Computed values

Mn migration along the fcc Ir Σ11 (113)[1-10] symmetric tilt GB by RPBE (remark: the same calculation in r2SCAN missed its lab check) => migration barrier of the pair of substitutional Mn and a vacancy on Ir sites (along [1-10]) 1.20 eV, migration barrier of the pair of substitutional Mn and a vacancy on Ir sites (along [33-2]) 2.26 eV